Simulation summary

Compound & Case & Theory & Result \\
\hline
gaseous GaCl3(NH3) & - & PBE0-D3(BJ) & dipole moment 6.05 D; HOMO energy -8.64 eV; calculated HOMO-LUMO gap 7.38 eV; zero-point energy 112.8 kJ/mol; standard entropy at 298 K 382 J/(mol K); harmonic wavenumber of the strongest infrared band 1237 cm-1 \\
gaseous ZnC10H15, the monomer of Zn2(C5Me5)2 & from the crystal with space group P-1, 2 formula units per primitive cell & rev-vdW-DF2 & dipole moment 0.50 D \\
gaseous Zr(NH2)2(NMe2)2 & name: diamidobis(dimethylamido)zirconium & ωB97M-V without VV10//ωB97X-D3(BJ) & dipole moment 0.42 D \\
gaseous [Cu(OiPr)]2 & - & PBE0-D3(BJ) & dipole moment 4.07 D; HOMO energy -5.70 eV; calculated HOMO-LUMO gap 4.21 eV; zero-point energy 512.2 kJ/mol; standard entropy at 298 K 492 J/(mol K); harmonic wavenumber of the strongest infrared band 1198 cm-1 \\
gaseous BaH & name: barium monohydride & ωB97M-V without VV10//ωB97X-D3(BJ) & dipole moment 3.32 D \\
Mg + Ni system (two neutral atoms in free space) & lowest electronic state found, positive if the Ni end is positive & scalar-relativistic r2SCAN & dipole moment (0.15 Å apart) -4.08 D; dipole moment (0.2 Å apart) -4.22 D; dipole moment (0.25 Å apart) -4.06 D; dipole moment (0.3 Å apart) -0.35 D; dipole moment (0.35 Å apart) 0.14 D; dipole moment (0.4 Å apart) 0.47 D \\
gaseous SiCl3(CHCH2CH3) & - & ωB97X-D3(BJ) & dipole moment 2.59 D \\
Na + Se system (two neutral atoms in free space) & lowest electronic state found, positive if the Se end is positive & scalar-relativistic r2SCAN & dipole moment (1.8 Å apart) -6.21 D; dipole moment (2 Å apart) -6.80 D; dipole moment (2.2 Å apart) -7.18 D \\
gaseous RuO2(SiH3O)(OH) & - & ωB97X-D3(BJ) & dipole moment 1.84 D \\
gaseous GaCl2(SH) & - & PBE0-D3(BJ) & dipole moment 1.45 D; HOMO energy -8.39 eV; calculated HOMO-LUMO gap 6.61 eV; zero-point energy 32.0 kJ/mol; standard entropy at 298 K 348 J/(mol K); harmonic wavenumber of the strongest infrared band 453 cm-1 \\
an isolated pair of neutral Rb and Rh atoms & lowest electronic state found, positive if the Rh end is positive & scalar-relativistic r2SCAN & dipole moment (2.2 Å apart) -4.59 D \\
gaseous YI2 & - & PBE0-D3(BJ) & dipole moment 2.64 D; HOMO energy -5.14 eV; calculated HOMO-LUMO gap 2.53 eV; zero-point energy 2.6 kJ/mol; standard entropy at 298 K 345 J/(mol K); harmonic wavenumber of the strongest infrared band 239 cm-1 \\